Calculated properties

HSE06+D3 run on W2S3Te in P2/m, no. 10, freestanding sheet, 2 monolayers finished: calculated smallest direct gap = 1.929 eV